First-principles data

tetragonal SrRu2Si2 (I4/mmm)
functional: r²SCAN
density: 6.26 g/cm³
cohesive energy: 5.48 eV/atom
states at Fermi level: 0.359 per eV per atom